β-Si₃N₄(0001) with surface densities of 6.0 nm⁻² for NH₂ and 6.0 nm⁻² for NH, band of the antisymmetric N-H stretch of hydrogen-bonded NH2 bonded to Hf and Si (one mode per cell) at the reacting site before the step N-HfCl3* + NH3 → N-HfCl2(NH2)* + HCl (earlier: HfCl4 binds at N-H and loses Cl as HCl), computational cell 1.5 nm² in area; r²SCAN+rVV10 (remark: such values missed their lab check in r2SCAN+rVV10; rough for a hydrogen-bonded group); anharmonicity-corrected wavenumber (Morse model) 3301 cm⁻¹
α-cristobalite SiO₂(101) surface with 4.9 single silanol groups per nm², band of the O-H stretch of weakly hydrogen-bonded OH bonded to Ga and Si (one mode per cell) at the reacting site after the step O-H* + GaMe3 → O-GaMe2* + CH4, computational cell 1.6 nm² in area; r²SCAN+rVV10 (remark: such values missed their lab check in r2SCAN+rVV10; the product may have lower forms; rough for a hydrogen-bonded group); anharmonicity-corrected wavenumber (Morse model) 3377 cm⁻¹